Computed values

## MoZn7 [Fm-3m]
RPBE//rev-vdW-DF2 results
remark: not checked against measurements
Gibbs energy of formation, harmonic approximation, 200 °C: 0.011 eV per atom
Gibbs energy of formation, harmonic approximation, 300 °C: 0.014 eV per atom
Gibbs energy of formation, harmonic approximation, 400 °C: 0.017 eV per atom

## titanium monophosphide [P6_3/mmc]
RPBE//rev-vdW-DF2 results
remark: not checked against measurements
ΔGf(200 °C) in the harmonic approximation, relative to solid Ti and black P: -1.155 eV per atom
ΔGf(300 °C) in the harmonic approximation, relative to solid Ti and black P: -1.148 eV per atom
ΔGf(400 °C) in the harmonic approximation, relative to solid Ti and black P: -1.142 eV per atom

## Ta6Zn7 [R-3m]
r²SCAN+rVV10//rev-vdW-DF2 results
remark: not checked against measurements
Gibbs energy of formation, harmonic approximation, 200 °C: -0.126 eV per atom
Gibbs energy of formation, harmonic approximation, 300 °C: -0.118 eV per atom
Gibbs energy of formation, harmonic approximation, 400 °C: -0.110 eV per atom

## Pt2B [P6_3/mmc]
RPBE//rev-vdW-DF2 results
remark: not checked against measurements
Gibbs energy of formation, harmonic approximation, 200 °C: -0.220 eV per atom
Gibbs energy of formation, harmonic approximation, 300 °C: -0.225 eV per atom
Gibbs energy of formation, harmonic approximation, 400 °C: -0.231 eV per atom

## beta-titanium(III) chloride [P6_3/mcm]
r²SCAN+rVV10//rev-vdW-DF2 results
remark: not checked against measurements; has imaginary modes; open d shells are described poorly without a U
harmonic-phonon reaction free energy for formation from solid Ti and Cl2 gas (200 °C, 1 bar): -1.690 eV per atom
harmonic-phonon reaction free energy for formation from solid Ti and Cl2 gas (300 °C, 1 bar): -1.633 eV per atom
harmonic-phonon reaction free energy for formation from solid Ti and Cl2 gas (400 °C, 1 bar): -1.576 eV per atom

## beta-trisilicon tetranitride [P6_3/m]
r²SCAN+rVV10//rev-vdW-DF2 results
remark: not checked against measurements; has imaginary modes
harmonic-phonon reaction free energy for formation from solid Si and N2 gas (200 °C, 1 bar): -1.048 eV per atom
harmonic-phonon reaction free energy for formation from solid Si and N2 gas (300 °C, 1 bar): -0.992 eV per atom
harmonic-phonon reaction free energy for formation from solid Si and N2 gas (400 °C, 1 bar): -0.936 eV per atom

## Sc3P2 [Pnma]
r²SCAN+rVV10//rev-vdW-DF2 results
remark: not checked against measurements; counts from a magnetic state of an element, which rev-vdW-DF2 finds nonmagnetic
ΔGf(200 °C) in the harmonic approximation, relative to solid Sc and black P: -1.431 eV per atom
ΔGf(300 °C) in the harmonic approximation, relative to solid Sc and black P: -1.427 eV per atom
ΔGf(400 °C) in the harmonic approximation, relative to solid Sc and black P: -1.422 eV per atom

## WB4 [P63/mmc]
RPBE//rev-vdW-DF2 results
remark: not checked against measurements
Gibbs energy of formation, harmonic approximation, 200 °C: -0.239 eV per atom
Gibbs energy of formation, harmonic approximation, 300 °C: -0.239 eV per atom
Gibbs energy of formation, harmonic approximation, 400 °C: -0.240 eV per atom

## titanium diphosphide [Pnma]
r²SCAN+rVV10//rev-vdW-DF2 results
remark: not checked against measurements
ΔGf(200 °C) in the harmonic approximation, relative to solid Ti and black P: -0.900 eV per atom
ΔGf(300 °C) in the harmonic approximation, relative to solid Ti and black P: -0.895 eV per atom
ΔGf(400 °C) in the harmonic approximation, relative to solid Ti and black P: -0.889 eV per atom

## Hf5Al3 [P6_3/mcm]
r²SCAN+rVV10//rev-vdW-DF2 results
remark: not checked against measurements; has imaginary modes
Gibbs energy of formation, harmonic approximation, 200 °C: -0.334 eV per atom
Gibbs energy of formation, harmonic approximation, 300 °C: -0.333 eV per atom
Gibbs energy of formation, harmonic approximation, 400 °C: -0.332 eV per atom

## hexagonal tungsten monocarbide
rev-vdW-DF2 results
remark: not checked against measurements
Gibbs energy of formation, harmonic approximation, 200 °C: -0.225 eV per atom
Gibbs energy of formation, harmonic approximation, 300 °C: -0.223 eV per atom
Gibbs energy of formation, harmonic approximation, 400 °C: -0.220 eV per atom

## beta-tantalum heminitride
r²SCAN+rVV10//rev-vdW-DF2 results
remark: not checked against measurements
harmonic-phonon reaction free energy for formation from solid Ta and N2 gas (200 °C, 1 bar): -0.911 eV per atom
harmonic-phonon reaction free energy for formation from solid Ta and N2 gas (300 °C, 1 bar): -0.875 eV per atom
harmonic-phonon reaction free energy for formation from solid Ta and N2 gas (400 °C, 1 bar): -0.840 eV per atom

## Mo3Al8 [C2/m]
r²SCAN+rVV10//rev-vdW-DF2 results
remark: not checked against measurements
Gibbs energy of formation, harmonic approximation, 200 °C: -0.335 eV per atom
Gibbs energy of formation, harmonic approximation, 300 °C: -0.329 eV per atom
Gibbs energy of formation, harmonic approximation, 400 °C: -0.323 eV per atom

## cementite-type Pd3P
r²SCAN+rVV10//rev-vdW-DF2 results
remark: not checked against measurements; counts from a falsely ferromagnetic state of an element
ΔGf(200 °C) in the harmonic approximation, relative to solid Pd and black P: -0.527 eV per atom
ΔGf(300 °C) in the harmonic approximation, relative to solid Pd and black P: -0.530 eV per atom
ΔGf(400 °C) in the harmonic approximation, relative to solid Pd and black P: -0.534 eV per atom

## Mo4P3 [Pnma]
r²SCAN+rVV10//rev-vdW-DF2 results
remark: not checked against measurements
ΔGf(200 °C) in the harmonic approximation, relative to solid Mo and black P: -0.589 eV per atom
ΔGf(300 °C) in the harmonic approximation, relative to solid Mo and black P: -0.587 eV per atom
ΔGf(400 °C) in the harmonic approximation, relative to solid Mo and black P: -0.584 eV per atom

## tungsten(V) chloride [C2/m]
r²SCAN+rVV10//rev-vdW-DF2 results
remark: not checked against measurements; open d shells are described poorly without a U
harmonic-phonon reaction free energy for formation from solid W and Cl2 gas (200 °C, 1 bar): -0.782 eV per atom
harmonic-phonon reaction free energy for formation from solid W and Cl2 gas (300 °C, 1 bar): -0.720 eV per atom
harmonic-phonon reaction free energy for formation from solid W and Cl2 gas (400 °C, 1 bar): -0.659 eV per atom